DFT results

Within LC-ωPBE-D3(BJ)/SMD//B3LYP-D4 with no outer waters and a literature proton hydration energy, the aqueous equilibrium [WO2(C2H4NO2)(OH)2]⁻ ⇌ [WO3(C2H4NO2)(OH)]²⁻ + H⁺ (ligand, in any protonation state: glycinate) (remark: the same calculation in ωB97M-V/SMD missed its lab check; the method's mean absolute error on like measurements is 4.1 log units) is found to have a pKa at 25 °C of 15.2.
Within HSE06 on r²SCAN geometries, ZnO (hexagonal, P63mc) with 2.78% Ca occupancy on the Zn site (1.2×10²¹ cm⁻³) (periodic array of neutral dopants, at the undoped r2SCAN lattice, no spin-orbit coupling) (remark: not checked against measurements) is found to have a shift of the valence band edge on doping (aligned at the host's cores) of -0.010 eV, a spectral weight kept by the valence band edge of 96 %, a share of the valence band edge on Ca of 0.2 %, a shift of the conduction band edge on doping (aligned at the host's cores) of 0.076 eV, a spectral weight kept by the conduction band edge of 97 % and a share of the conduction band edge on Ca of 0.5 %.
Within CCSD(T)//ωB97X-D3(BJ), gaseous CdCl2 (name: cadmium dichloride) is found to have a vertical ionization energy of 11.45 eV.
Within HSE06 ΔSCF on r²SCAN+rVV10 geometries, a surface O atom (bonded to 4 Zn; 1.7 Å below the adsorbate-free surface's top heavy atom) beside reacted HCOOH (split into CHO2 (on Zn) and H (on O)) on fluorinated wurtzite ZnO(10-10), with 11.9 F per nm² (coverage 0.75 per nm²) (remark: its lab check passed, but had no case like this; the surface is metastable, as it has a lower form; other products may be lower) is found to have a core-level O 1s binding energy (from the vacuum level of the adsorbate-free surface, calibrated to one measured line) of 537.28 eV and a core-level O 1s binding-energy shift (relative to the substrate's own line) of 0.03 eV.
The reaction Si-C + HCl → Si-Cl + H-C of one molecule with one Si-C bond in hydrogenated amorphous silicon carbonitride (a-SiCN:H, 39 at.% H, Si36N22C28H54 cell) (at one 1.91 Å bond picked as typical, with the attacked Si bonded to 1 N and 3 C, and the leaving C to 4 Si at angles of 99°, 102° and 108° to the bond) was studied in r²SCAN+rVV10 (remark: this method missed its lab check on reaction energies; the glass is a bond-switching model; the molecule splits at another bond first), where its free energy of reaction (each gas at 1 bar, 25 °C) equals 0.91 eV, its free energy of reaction (each gas at 1 bar, 400 °C) equals 1.51 eV and its free energy of reaction (each gas at 1 bar, 900 °C) equals 2.27 eV.
Within transition-state theory on rev-vdW-DF2//r²SCAN+rVV10, the reaction [C2H5S]* + MoCl5 → Cl* + [C2H5S]MoCl4 at a full inhibitor layer of ethanethiol (bound by EtSH → C2H5S* + ½ H2; 5.9 per nm²) on bare Mo(110) surface (1.54 nm² cell, gas at 10 Pa) (remark: not checked against measurements; each molecule is taken to wait as the bound ion; from a constrained structure, not a true saddle; the products lie above the transition state; the top may be a constrained point on the way into the layer; with estimated vibrations) is found to have a log10 of the reaction probability per collision (400 °C) of -2.1.
Within RPBE, off-center H on Mo's site in Mo3Al [Pm-3n] (remark: not checked against measurements) is found to have a formation energy relative to that of H's most stable site (extreme Mo-rich limit, where a native defect costs no energy) of 2.54 eV, a formation energy relative to that of H's most stable site (extreme Al-rich limit, where a native defect costs no energy) of 1.91 eV and a formation energy relative to that of H's most stable site (chemical potentials midway between their two extremes) of 2.22 eV.
Within B3LYP-D4/C-PCM, the transition state in the aqueous cleavage of the Si-C bond of Si(OH)3-CH2SiH3 (a cluster model of SiC or SiCO) by water (no further explicit waters, etchant at 1 mol/L, direct path with no adduct; at this point: Si-O forms, Si-C breaks and H transfer) is found to have a Si-C distance (bond to the leaving group) of 2.075 Å, a magnitude of the imaginary frequency of 1350 cm-1, a Si-O distance (forming bond) of 1.910 Å and an angle between the forming bond and the bond to the leaving group of 79 degrees.
Within r²SCAN+rVV10 with HSE06 band edges, Cd on In's site in zinc-blende InP [F-43m] (with the pure elements as reservoirs) (remark: not checked against measurements) is found to have a formation energy with Fermi level in mid gap of 0.84 eV and a most stable charge with Fermi level in mid gap of -1 e.
The (7 5 -1) face of copper [Fm-3m] (unreconstructed, vicinal to (110)) was studied in RPBE on rescaled PBEsol geometries (remark: not checked against measurements), where its work function equals 4.16 eV.
Within r²SCAN, a Ga atom (bonded to 4 O; 3.49 Å from the defect) at an O vacancy (charge +2; the missing O was bonded to 3 In; nearest metals In at 2.2 Å, In at 2.3 Å, In at 2.4 Å, Zn at 2.8 Å and Ga at 3.4 Å) in a-InGaZnO4 cooled at a rate of 3 × 10¹² K/s (remark: such values missed their lab check; a learned potential made the glass; includes a lasting rearrangement of the glass; the sign means little, as η is near 1) is found to have a quadrupole coupling C_Q of ⁷¹Ga of 10.9 MHz and a field-gradient asymmetry η of 0.97.
the reaction Ru(cymene)(chd)(g) + 32 O3(g) → Ru(s) + 16 CO2(g) + 11 H2(g) + 32 O2(g) (chd: 1,3-cyclohexadiene, cymene: p-cymene) was studied in rev-vdW-DF2 (remark: this method missed its lab check, putting depositions too far uphill), where its electronic reaction energy equals -103.76 eV, its reaction free energy with each gas at 1 bar (200 °C) equals -122.15 eV, its reaction free energy with each gas at 1 bar (300 °C) equals -125.68 eV and its reaction free energy with each gas at 1 bar (400 °C) equals -129.17 eV.